First-principles data

[HSE06] zinc blende GaP [#216], interstitial Na (Na_{i}) diffusion, path: the lowest for long-range travel, charge +1 (remark: a rival form or path lies close; not checked against measurements): lowest principal value of the saddle's elastic dipole less the ground state's orientation average (positive if it expands the crystal) = -3.9 eV, middle principal value of the saddle's elastic dipole less the ground state's orientation average (positive if it expands the crystal) = 6.0 eV, highest principal value of the saddle's elastic dipole less the ground state's orientation average (positive if it expands the crystal) = 6.0 eV
[r2SCAN] HfO2 [#29], interstitial Br (Br_{i}) diffusion, path: the lowest for long-range travel along one line, charge +1 (remark: a rival form or path lies close; not checked against measurements): lowest principal value of the saddle's elastic dipole less the ground state's orientation average (positive if it expands the crystal) = -14.2 eV, middle principal value of the saddle's elastic dipole less the ground state's orientation average (positive if it expands the crystal) = -5.2 eV, highest principal value of the saddle's elastic dipole less the ground state's orientation average (positive if it expands the crystal) = 12.1 eV
[PBEsol] cubic CaF2, interstitial Li (Li_{i}) diffusion, path: the lowest for long-range travel, charge +1 (remark: not checked against measurements): lowest principal value of the saddle's elastic dipole less the ground state's orientation average (positive if it expands the crystal) = 1.9 eV, middle principal value of the saddle's elastic dipole less the ground state's orientation average (positive if it expands the crystal) = 4.1 eV, highest principal value of the saddle's elastic dipole less the ground state's orientation average (positive if it expands the crystal) = 10.3 eV
[PBEsol] ZrSiO4 [I41/amd], Cl migration by the vacancy mechanism, path: the lowest for long-range travel, on O's site, paired with a vacancy of O, charge +3 (remark: not checked against measurements): lowest principal value of the saddle's elastic dipole less the ground state's orientation average (positive if it expands the crystal) = -9.5 eV, middle principal value of the saddle's elastic dipole less the ground state's orientation average (positive if it expands the crystal) = 8.2 eV, highest principal value of the saddle's elastic dipole less the ground state's orientation average (positive if it expands the crystal) = 15.0 eV
[HSE06] alpha-Ge, interstitial Br (Br_{i}) diffusion, path: the lowest for long-range travel, charge +1 (remark: the same calculation in r2SCAN missed its lab check): lowest principal value of the saddle's elastic dipole less the ground state's orientation average (positive if it expands the crystal) = -3.1 eV, middle principal value of the saddle's elastic dipole less the ground state's orientation average (positive if it expands the crystal) = -0.6 eV, highest principal value of the saddle's elastic dipole less the ground state's orientation average (positive if it expands the crystal) = 9.7 eV
[PBEsol] InGaZnO4 [P2/m], Au migration by the interstitial mechanism, with its cations ordered, path: the lowest for long-range travel along one line, charge +1 (remark: depends on the cell's size; a rival form or path lies close; not checked against measurements): lowest principal value of the saddle's elastic dipole less the ground state's orientation average (positive if it expands the crystal) = -14.2 eV, middle principal value of the saddle's elastic dipole less the ground state's orientation average (positive if it expands the crystal) = -3.9 eV, highest principal value of the saddle's elastic dipole less the ground state's orientation average (positive if it expands the crystal) = 4.3 eV
[HSE06] bixbyite In2O3, interstitial N (N_{i}) diffusion, path: the lowest for long-range travel, charge +3 (remark: a rival form or path lies close; not checked against measurements): lowest principal value of the saddle's elastic dipole less the ground state's orientation average (positive if it expands the crystal) = -8.3 eV, middle principal value of the saddle's elastic dipole less the ground state's orientation average (positive if it expands the crystal) = -5.6 eV, highest principal value of the saddle's elastic dipole less the ground state's orientation average (positive if it expands the crystal) = 3.7 eV
[PBEsol] ordered Hf0.5Zr0.5O2 [#7], interstitial Ga (Ga_{i}) diffusion, an ordered alloy, path: the lowest for long-range travel along one line, charge +3 (remark: a rival form or path lies close; not checked against measurements): lowest principal value of the saddle's elastic dipole less the ground state's orientation average (positive if it expands the crystal) = -13.1 eV, middle principal value of the saddle's elastic dipole less the ground state's orientation average (positive if it expands the crystal) = -1.3 eV, highest principal value of the saddle's elastic dipole less the ground state's orientation average (positive if it expands the crystal) = 7.2 eV